{"compound": "sodium hydride", "space_group": "Fm-3m", "method": "PBE+D3(BJ)", "directionally averaged hole effective mass (harmonic mean) [m_0]": 1.477}
{"compound": "CaIn2Se4", "space_group": "I-4", "method": "DFT-PBEsol", "directionally averaged hole effective mass (harmonic mean) [m_0]": 1.010}
{"compound": "cadmium metasilicate", "space_group": "R32", "method": "DFT-PBEsol", "remark": "doubtful", "directionally averaged hole effective mass (harmonic mean) [m_0]": 1.266}
{"compound": "ordered W0.75Mo0.25Se2", "space_group": "Imm2", "method": "GFN1-xTB (tight binding)", "directionally averaged hole effective mass (harmonic mean) [m_0]": 1.147}
{"compound": "WSeTe", "system": "ultrathin sheet, isotropic in-plane strain of -2%", "method": "r2SCAN+D3(BJ)", "directionally averaged hole effective mass (harmonic mean) [m_0]": 0.562, "ΔE vs. the undeformed cell [meV/atom]": 11.63, "mean normal membrane stress (tension positive) [N/m]": -2.885}
{"compound": "Ge3Si3N8", "space_group": "C2", "system": "-3% biaxial strain in the (100) plane", "method": "DFT-PBE", "remark": "doubtful", "directionally averaged hole effective mass (harmonic mean) [m_0]": 1.346}
{"compound": "Al3YN4", "space_group": "Pm-3m", "method": "WC", "directionally averaged hole effective mass (harmonic mean) [m_0]": 0.398}
{"compound": "ordered Zr0.25Ti0.75O2", "space_group": "Cm", "system": "biaxially strained by +2.4% in the (100) plane, cell otherwise fixed", "method": "r2SCAN+D3(BJ)-ATM", "remark": "doubtful", "directionally averaged hole effective mass (harmonic mean) [m_0]": 5.057}
{"compound": "Al2YLaO6", "space_group": "R32", "system": "-1.6% isotropic strain within the (0001) plane", "method": "DFT-PBE", "directionally averaged hole effective mass (harmonic mean) [m_0]": 1.661, "ΔE vs. the undeformed cell [meV/atom]": 8.219, "mean in-plane stress (negative in compression) [GPa]": -7.496}
{"compound": "monoclinic aluminum orthoniobate", "system": "under uniaxial strain of +1% in the [001] direction", "method": "DFT-PBEsol", "directionally averaged hole effective mass (harmonic mean) [m_0]": 2.822, "ΔE vs. the undeformed cell [meV/atom]": 0.864, "longitudinal stress in uniaxial tension (+) or compression (−) [GPa]": 2.443}
{"compound": "Ti2HfBa3O9", "space_group": "P4mm", "method": "LAK", "directionally averaged hole effective mass (harmonic mean) [m_0]": 1.242}
{"compound": "ordered Zr0.75Hf0.25O2", "space_group": "Pmm2", "system": "under uniaxial strain of +1% in the [001] direction", "method": "DFT-PBEsol", "remark": "doubtful", "directionally averaged hole effective mass (harmonic mean) [m_0]": 1.211}
{"compound": "AlGaAg2Te4", "space_group": "I-4", "method": "DFT-PBEsol", "directionally averaged hole effective mass (harmonic mean) [m_0]": 0.165}
{"compound": "ordered Ge0.25Si0.75O2", "space_group": "P-4m2", "method": "rSCAN", "remark": "doubtful", "directionally averaged hole effective mass (harmonic mean) [m_0]": 1.825}
{"compound": "Al2InSb3", "space_group": "P1", "system": "under uniaxial strain of +1.5% in the [001] direction", "method": "r2SCAN+D3(BJ)-ATM", "directionally averaged hole effective mass (harmonic mean) [m_0]": 0.153, "ΔE vs. the undeformed cell [meV/atom]": 1.618, "longitudinal stress in uniaxial tension (+) or compression (−) [GPa]": 1.136}
{"compound": "SnGeSi2O8", "space_group": "C2", "method": "DFT-PBE", "directionally averaged hole effective mass (harmonic mean) [m_0]": 3.402}